crystal  space group  functional  remark  magnetic moment per atom [Bohr magnetons per atom]
Ni2CsF6  Fd-3m  PBE+U  -  0.33
olivine NiLiPO4  -  PBEsol  not the ground state  0.29